Computed values

MnW3B8 (Fmmm)
functional: MACE-MPA-0 (machine-learned potential)
remark: not the ground state; doubtful: the cell and its end members may not have kept one structure
energy of mixing from MnB2 and WB2 in the P6/mmm structure: -36.25 meV/atom